formula & system & functional & remark & result \\
\hline
HF adsorbed on the clean NiAl(110) surface & adsorbed as the whole molecule, 1.08 per square nanometre & r2SCAN+rVV10 & - & shortest bond from adsorbate F to surface Al 2.24 Å; largest change in F-H bond length on adsorption 0.032 Å \\
ClF3 adsorbed on bare RuAl(110) & coverage 1.00 per nm², reacted: split into Cl (on Al and Ru), F (on Al and Ru) and 2 × F (on Al), 3 Cl-F bonds opened & vdW-DF2 & - & shortest bond from adsorbate F to surface Al 1.75 Å \\
hexafluoroacetylacetone (enol) adsorbed on bare α-Al2O3(0001) & adsorbed as the whole molecule, 0.73 per square nanometre & r2SCAN+rVV10 & at best metastable, as a reacted form is lower in r2SCAN+rVV10; a bond of the surface opens & shortest bond from adsorbate F to surface Al 1.98 Å; shortest bond from adsorbate O to surface Al 1.81 Å; shortest bond from adsorbate C to surface O 1.46 Å; largest change in C-O bond length on adsorption 0.155 Å; largest change in C-F bond length on adsorption 0.122 Å; largest change in C-C bond length on adsorption 0.072 Å \\